| crystal | case | theory | remark | transition-state destabilization relative to the clean surface, both energies referenced to the gas (positive = less stable) [eV] |
|---|---|---|---|---|
| the reaction Rh(EtCp)(cod)* → Rh(cod)* + (EtCp)* on Rh(111) precovered with 7.6 O per nm² | 1.57 nm² cell, cod: 1,5-cyclooctadiene | optB88-vdW//rev-vdW-DF2 | the same calculation in rev-vdW-DF2 missed its lab check on clean surfaces' barriers; the layer has a lower arrangement that the search missed; the layer rearranges into a higher form than its reference, and a lower one may exist; the search may have missed a lower arrangement of the layer; the clean surface's value is doubtful; the saddle is mainly another motion than the bond's breaking; it binds differently on the clean surface | 0.69 |